## baddeleyite (ZrO2), titanium–fluorine complex (Ti(Zr)–F(O)), charge 0, spin 1/2, on the O site with 3 Zr at a mean 2.09 Å, about C1 symmetry, nucleus: Zr with 7 O at 2.07 to 2.26 Å, 3.41 Å from the atom with the most spin
HSE06 results
remark: hardly checked against measurements for such a metal; the isotropic part lacks core polarization
axial hyperfine parameter b of ⁹¹Zr (defined by A∥ = a + 2b): 0.22 MHz